Simulation summary

| crystal | case | functional | remark | result |
|---|---|---|---|---|
| a regular Hf-O bond near the interface of orthorhombic HfO2(100) on amorphous SiO2 | 0.6 Å into the orthorhombic HfO2 from interface 1, total charge 0, reaction: Hf-O + H2 → Hf-H + H-O | HISS + transition-state theory with a kT/h prefactor | one path at one site in one model; not checked against measurements | lg(k_f/s⁻¹), ZPE-corrected, at 125 °C -8.7; lg(k_f/s⁻¹), ZPE-corrected, at 400 °C 0.4; common logarithm of the zero-point-corrected back-reaction rate in s⁻¹ at 125 °C 2.1; common logarithm of the zero-point-corrected back-reaction rate in s⁻¹ at 400 °C 6.8 |
| a Si dangling bond (backed by three O) near the interface of SiO2 on Si(110) | 4.3 Å into the amorphous SiO2 from interface 2, total charge 0, reaction: Si-H + HF → Si-F + H2 | r2SCAN + transition-state theory with a kT/h prefactor | one path at one site in one model; the reactants have a lower arrangement; not checked against measurements | lg(k_f/s⁻¹), ZPE-corrected, at 125 °C -1.2; lg(k_f/s⁻¹), ZPE-corrected, at 400 °C 4.8 |
| •Si≡Si3 defect near the HfSiO4/Si(001) interface | 0.5 Å into the Si from interface 2, the lower (001) face of Si against HfSiO4, total charge 0, reaction: Si• + H2O → Si-OH + H | RPBE + transition-state theory with a kT/h prefactor | one path at one site in one model; the released atom ends up bonded, not free; an end point may not be fully relaxed; more than one step, with one saddle converged; the path dips below its start; not checked against measurements | lg(k_f/s⁻¹), ZPE-corrected, at 125 °C 4.9; lg(k_f/s⁻¹), ZPE-corrected, at 400 °C 8.4 |
| a Ga dangling bond (backed by three As) near the interface of Al2O3 on In0.5Ga0.5As(110) | 1.2 Å into the In0.5Ga0.5As from interface 1, the upper (110) face of In0.5Ga0.5As against Al2O3, total charge 0, reaction: Ga• + NH3 → Ga-NH2 + H | r2SCAN+rVV10 + transition-state theory with a kT/h prefactor | one path at one site in one model; the released atom ends up bonded, not free; not checked against measurements | lg(k_f/s⁻¹), ZPE-corrected, at 125 °C 2.3; lg(k_f/s⁻¹), ZPE-corrected, at 400 °C 6.8 |
| an O vacancy near the interface of Al2O3 on Si(001) | 2.8 Å into the amorphous Al2O3 from interface 1, the upper (001) face of Si against Al2O3, total charge +1, reaction: H in the O vacancy → the vacancy + H on a nearby anion | r2SCAN + transition-state theory with a kT/h prefactor | one path at one site in one model; not checked against measurements | lg(k_f/s⁻¹), ZPE-corrected, at 125 °C -28.3; lg(k_f/s⁻¹), ZPE-corrected, at 400 °C -11.2; common logarithm of the zero-point-corrected back-reaction rate in s⁻¹ at 125 °C 5.3; common logarithm of the zero-point-corrected back-reaction rate in s⁻¹ at 400 °C 8.6 |
| near-interface oxygen vacancy in a-La2O3/a-SiO2 | 5.9 Å into the amorphous SiO2 from interface 1, total charge 0, reaction: Si-Si + H2O → Si-OH + H-Si | HSE06 + transition-state theory with a kT/h prefactor | one path at one site in one model; not checked against measurements | lg(k_f/s⁻¹), ZPE-corrected, at 125 °C -0.4; lg(k_f/s⁻¹), ZPE-corrected, at 400 °C 5.3; common logarithm of the zero-point-corrected back-reaction rate in s⁻¹ at 125 °C -14.4; common logarithm of the zero-point-corrected back-reaction rate in s⁻¹ at 400 °C -3.0 |
| DB_As (back bonds to two Ga) near the interface between Al2O3 and (001)-oriented GaAs with As termination | 0.7 Å into the GaAs from interface 1, the upper As-terminated (001) face of GaAs against Al2O3, total charge -1, reaction: As-H + H in a bond of the channel → bare As + H2 | HSE06 + transition-state theory with a kT/h prefactor | one path at one site in one model; the bonds that change differ from those named; the H2 is bound to the site; an end point may not be fully relaxed; more than one step, with one saddle converged; not checked against measurements | lg(k_f/s⁻¹), ZPE-corrected, at 125 °C -6.6; lg(k_f/s⁻¹), ZPE-corrected, at 400 °C 1.6 |
| an O vacancy near the interface of amorphous SiO2 on β-Ga2O3(-201) | 2.9 Å into the β-Ga2O3 from interface 1, total charge 0, reaction: the O vacancy + H2 → 2 H on its cations | r2SCAN + transition-state theory with a kT/h prefactor | one path at one site in one model; not checked against measurements | lg(k_f/s⁻¹), ZPE-corrected, at 125 °C 8.6; lg(k_f/s⁻¹), ZPE-corrected, at 400 °C 10.6; common logarithm of the zero-point-corrected back-reaction rate in s⁻¹ at 125 °C -4.4; common logarithm of the zero-point-corrected back-reaction rate in s⁻¹ at 400 °C 2.9 |
| three-coordinated Si defect (2 × Si, 1 × O neighbors) near the interface of Si(001) with HfO2 | 0.6 Å into the Si from interface 2, the lower (001) face of Si against HfO2, total charge -1, reaction: Si-H → bare Si + H in a nearby bond | HSE06 + transition-state theory with a kT/h prefactor | one path at one site in one model; a carrier stays in the bands, so the reacting atoms have another charge; this method missed its lab check | lg(k_f/s⁻¹), ZPE-corrected, at 125 °C -20.1; lg(k_f/s⁻¹), ZPE-corrected, at 400 °C -6.4; common logarithm of the zero-point-corrected back-reaction rate in s⁻¹ at 125 °C 7.1; common logarithm of the zero-point-corrected back-reaction rate in s⁻¹ at 400 °C 9.7 |
| regular Si-O bond near the interface of SiO2 on relaxed Si0.25Ge0.75(001) | 2.1 Å into the amorphous SiO2 from interface 1, total charge 0, reaction: among the atoms of Si-O + H2, a step that breaks Si-O and H-H and forms Si-H and O-H | RPBE + transition-state theory with a kT/h prefactor | one path at one site in one model; a more direct path may be much lower; not checked against measurements | lg(k_f/s⁻¹), ZPE-corrected, at 125 °C -26.8; lg(k_f/s⁻¹), ZPE-corrected, at 400 °C -10.3; common logarithm of the zero-point-corrected back-reaction rate in s⁻¹ at 125 °C -1.5; common logarithm of the zero-point-corrected back-reaction rate in s⁻¹ at 400 °C 4.6 |
| single nitrogen vacancy near the interface of fully strained Al0.25Ga0.75N on (0001)-oriented GaN | 6.2 Å into the GaN from interface 2, the N face, (000-1), of GaN against Al0.25Ga0.75N, total charge +2, reaction: H in the N vacancy → the vacancy + H on a nearby anion | r2SCAN + transition-state theory with a kT/h prefactor | one path at one site in one model; not checked against measurements | lg(k_f/s⁻¹), ZPE-corrected, at 125 °C -16.3; lg(k_f/s⁻¹), ZPE-corrected, at 400 °C -4.1 |
| near-interface oxygen vacancy in a-Al2O3/a-SiO2 | 0.9 Å into the amorphous SiO2 from interface 1, total charge +1, reaction: Si-H-Si → Si-Si + H on a nearby anion | HISS + transition-state theory with a kT/h prefactor | one path at one site in one model; not checked against measurements | lg(k_f/s⁻¹), ZPE-corrected, at 125 °C -3.7; lg(k_f/s⁻¹), ZPE-corrected, at 400 °C 3.3; common logarithm of the zero-point-corrected back-reaction rate in s⁻¹ at 125 °C -2.2; common logarithm of the zero-point-corrected back-reaction rate in s⁻¹ at 400 °C 4.2 |
| near-interface oxygen vacancy in a-La2O3/a-HfO2 | 5.7 Å into the amorphous La2O3 from interface 1, total charge +1, reaction: H in the O vacancy → the vacancy + H on a nearby anion | HISS + transition-state theory with a kT/h prefactor | one path at one site in one model; not checked against measurements | lg(k_f/s⁻¹), ZPE-corrected, at 125 °C -17.4; lg(k_f/s⁻¹), ZPE-corrected, at 400 °C -4.8; common logarithm of the zero-point-corrected back-reaction rate in s⁻¹ at 125 °C 8.2; common logarithm of the zero-point-corrected back-reaction rate in s⁻¹ at 400 °C 10.4 |
| oxygen vacancy close to the Ge(001)–GeO2 interface in structural model 2 | 1.5 Å into the Ge from interface 1, total charge +1, reaction: Ge-H-Ge → Ge-Ge + H on a nearby anion | HISS + transition-state theory with a kT/h prefactor | one path at one site in one model; not checked against measurements | lg(k_f/s⁻¹), ZPE-corrected, at 125 °C 0.6; lg(k_f/s⁻¹), ZPE-corrected, at 400 °C 5.9 |
| interface of SiO2 on Si0.5Ge0.5(001) (strained to match Si) with a nearby Si dangling bond whose three back bonds go to Ge, O and Si | 0.7 Å into the Si0.5Ge0.5 from interface 2, total charge 0, reaction: Si-H → H in one of that atom's back bonds | r2SCAN + transition-state theory with a kT/h prefactor | one path at one site in one model; the same calculation in HSE06 missed its lab check | lg(k_f/s⁻¹), ZPE-corrected, at 125 °C -9.6; lg(k_f/s⁻¹), ZPE-corrected, at 400 °C -0.2 |
| regular N atom near the interface of nitrided SiO2 on the polar faces of 4H-SiC | 1.2 Å into the amorphous SiO2 from interface 1, the Si face, (0001), of 4H-SiC against nitrided SiO2, total charge +1, reaction: H in a bond of the channel → H on the interface's N | r2SCAN + transition-state theory with a kT/h prefactor | one path at one site in one model; not checked against measurements | lg(k_f/s⁻¹), ZPE-corrected, at 125 °C 9.3; lg(k_f/s⁻¹), ZPE-corrected, at 400 °C 11.0; common logarithm of the zero-point-corrected back-reaction rate in s⁻¹ at 125 °C -12.3; common logarithm of the zero-point-corrected back-reaction rate in s⁻¹ at 400 °C -1.8 |